| compound | symmetry | functional | workfunction [eV] |
|---|---|---|---|
| Au4 Cu2 Pd3 Sn1(010) surface | Cmmm | r²SCAN+rVV10 | 5.0 |
| Re3 Sc2 Ta1(0001) surface | R-3m | r2SCAN | 2.7 |